Computed values

[MACE-MPA-0 (machine-learned potential)] ordered Hf0.5Ti1.5P (space group I4mm): mean atomic volume = 15.3 Å³ per atom
[RPA@r2SCAN] Ti2Te (space group I4/mmm): formation energy = -0.46 eV per atom
[r²SCAN] ordered In0.5Ga0.5Se (space group R-3m): unit cell dimension a = 4.049 angstrom, ρ_calc = 5.974 g/cm^3, mean distance to the closest neighbouring atom = 2.847 angstrom
[GFN1-xTB (tight binding)] TaWMo2S8 (space group P3m1) (remark: doubtful: it relaxed to a cell whose proportions differ from the given one's by over 8%): min. optical phonon freq. at Γ (imag. as negative) = 13.80 cm-1
[PET-MAD-S 1.6 (machine-learned potential)] CaSn2Se3 (space group P-3m1): formation energy = -1.02 eV per atom
[r²SCAN] TiSi (space group Cmcm): mean atomic volume = 14.8 Å³ per atom
[HSE] ordered SiSe0.5S1.5 (space group C2): computed band-gap energy = 3.90 eV
[GGA-PBEsol] HfIr2Cu (space group I4/mmm), on the lattice of TaIr2Cu: computed band-gap energy = 0.00 eV
[r²SCAN] RbKAuAs (space group P21/m): average distance from the Au site to its 2 nearest neighbors = 2.505 angstrom
[HSE] Cd4ZnSe5 (space group I-4m2): computed lowest direct bandgap = 1.570 eV
[evGW@r2SCAN] K3InBr4 (space group I4/mmm), +1.2% biaxial strain in the (001) plane: computed band-gap energy = 4.86 eV
[OFR2] ordered Ga0.2Al0.8Sb (space group Cm): formation energy = -0.21 eV per atom